With LDA, we obtain for the (101̄0) surface of w-BN (6.6 Å thick film) (remark: doubtful: it includes the strain energy of another functional's geometry) a γ_surf of 0.7 J/m^2.
With PET-MAD-S 1.6 (machine-learned potential), we obtain for the (010) surface of orthorhombic ordered W₀.₇₅Mo₀.₂₅ (Cmmm, No. 65) (4.4 Å thick film) a γ_surf of 3.3 J/m^2.
With EAM (force field), we obtain for the (100) surface of TaMo (Cmmm) (9.6 Å film) a γ_surf of 2.5 J/m^2.
With PBEsol, we obtain for the (11-20) surface of TaGe2Sb (R3m) (7.3 Å film) a γ_surf of 0.8 J/m^2.
With PET-OMAD-S (machine-learned potential), we obtain for the (110) surface of modified-fluorite RuO₂ (3.4 Å thick film) a γ_surf of 1.6 J/m^2.
With r2SCAN+D3(BJ), we obtain for the (110) surface of CsCl-type CeTe (10.6 Å thick film) (remark: doubtful: it includes the strain energy of another functional's geometry) a γ_surf of 0.4 J/m^2.
Calculations on the (10-10) surface of MnSe (P63/mmc) (6.5 Å film) with PBEsol (remark: not the ground state) yield a γ_surf of 0.6 J/m^2.
With PBEsol, we obtain for the (001) surface of monoclinic PdNiSi₂ (P2₁, No. 4) (4.6 Å thick film) a γ_surf of 0.9 J/m^2.
With r2SCAN+D3(BJ), we obtain for the (110) surface of cubic ZrPtSn (F4̄3m, No. 216) (9.1 Å thick film) (remark: doubtful: it includes the strain energy of another functional's geometry) a γ_surf of 2.2 J/m^2.
With PET-OMAD-S (machine-learned potential), we obtain for the (11-20) surface of HfSiC2 (P3m1) (5.0 Å film) a γ_surf of 1.7 J/m^2.
Calculations on the (100) surface of t-HfO₂ (8.9 Å thick film) with PBE (remark: doubtful: it includes the strain energy of another functional's geometry) yield a γ_surf of 1.4 J/m^2.
Calculations on the (101̄0) surface of rhombohedral CoNiSi₄ (R3̄m, No. 166) (6.5 Å thick film) with PBE (remark: doubtful: it includes the strain energy of another functional's geometry) yield a γ_surf of 1.7 J/m^2.
Measurements on ZrC (Fm-3m) find a mean surface energy of 0.9 J/m². With PBEsol, we obtain for the (001) surface of cubic ZrC (9.4 Å thick film) (remark: doubtful: it includes the strain energy of another functional's geometry) a γ_surf of 1.9 J/m^2.
Calculations on the (001) surface of orthorhombic PbF₂ (P2₁2₁2₁, No. 19) (16.1 Å thick film) with PBE (remark: doubtful: it includes the strain energy of another functional's geometry) yield a γ_surf of 0.3 J/m^2.
Calculations on the (11-20) surface of α-GeTe (R3m) (6.3 Å film) with r2SCAN (remark: doubtful: it includes the strain energy of another functional's geometry) yield a γ_surf of 0.4 J/m^2.
Calculations on the (100) surface of monoclinic NbW₂Si₆ (C2/m, No. 12) (4.0 Å thick film) with PET-MAD-S 1.6 (machine-learned potential) yield a γ_surf of 1.8 J/m^2.
Calculations on the (100) surface of tetragonal WGe₂ (I4/mmm, No. 139) (8.4 Å thick film) with r2SCAN+rVV10 (remark: doubtful: it includes the strain energy of another functional's geometry) yield a γ_surf of 2.3 J/m^2.
With r2SCAN, we obtain for the (110) surface of coloradoite (HgTe) (14.0 Å thick film) a γ_surf of 0.1 J/m^2.
With WC, we obtain for the (112̄0) surface of hexagonal GaVC₂ (P6₃mc, No. 186) (8.2 Å thick film) (remark: doubtful: it includes the strain energy of another functional's geometry) a γ_surf of 2.1 J/m^2.
With PBEsol, we obtain for the (010) surface of příbramite (CuSbSe₂) (Pnma, No. 62) (6.1 Å thick film) (remark: doubtful: it includes the strain energy of another functional's geometry) a γ_surf of 0.5 J/m^2.
With PBE, we obtain for the (110) surface of cubic Na₂CdPb (F4̄3m, No. 216) (10.6 Å thick film) a γ_surf of 0.3 J/m^2.
With r2SCAN, we obtain for the (110) surface of cubic Ba₂YTaO₆ (8.9 Å thick film) a γ_surf of 1.5 J/m^2.
Calculations on the (100) surface of Ca2MgPdZn (Imm2) (4.4 Å film) with PBEsol yield a γ_surf of 0.8 J/m^2.
With PW91, we obtain for the (0001) surface of Mo3Sn (P63/mmc) (9.3 Å film) (remark: doubtful: it includes the strain energy of another functional's geometry) a γ_surf of 1.2 J/m^2.